Task: estimate the DFT (r2SCAN) result for C11b tungsten disilicide.
Answer: polarization-dependent reflectance difference (633 nm) 9 points